DFT results

Compound	Case	Theory	Remark	Result
clean (0001) surface of cobalt	Mo atom (in F5Mo; bonded to 5 F, and to Co of the surface) of reacted MoF6 (split into F5Mo (on Co) and F (on Co)), coverage 1.19 per nm²	r2SCAN+rVV10	other products may be lower	shortest Mo-F bond distance 1.85 Å; distance from Mo to its farthest bonded F neighbor 2.04 Å; adsorbate–substrate bond distance d(Mo–Co) 2.46 Å; z − z(top heavy atom of the adsorbate-free surface) 2.2 Å
bare C54-TiSi2(001)	Mo atom (bonded to 6 F, and to 2 Si of the surface) of intact adsorbed MoF6, coverage 0.64 per nm²	r2SCAN+rVV10	the thin slab distorts; the surface is metastable, as it has a lower form; partly dissociated, with a bond stretched by over 18%; at best metastable, as a reacted form is lower; a bond of the surface opens	shortest Mo-F bond distance 1.86 Å; distance from Mo to its farthest bonded F neighbor 2.25 Å; shortest Mo–Si_surf bond distance 2.49 Å; maximum bond length r_max(Mo–Si_surf) 2.89 Å; z − z(top heavy atom of the adsorbate-free surface) 1.7 Å